Computed values

| Compound | System | Theory | Remark | Electric quadrupole coupling constant C_Q of the O-17 nucleus [MHz] | Electric field gradient asymmetry parameter |
|---|---|---|---|---|---|
| InGaZnO₄ (amorphous, low density, 4.75 g/cm³) | O atom (bonded to 1 In and 2 Ga; 3.48 Å from the defect) at interstitial H (charge -1; as a hydroxyl; nearest metals Ga at 2.4 Å, In at 2.5 Å, In at 2.6 Å, In at 2.8 Å and Ga at 3.0 Å) | DFT (r2SCAN) | such values missed their lab check; a learned potential made the glass; it may ionize in a larger cell; metals trap two of the electrons, and in HSE06 such forms are almost never as stable as charge +1 | 4.40 | 0.52 |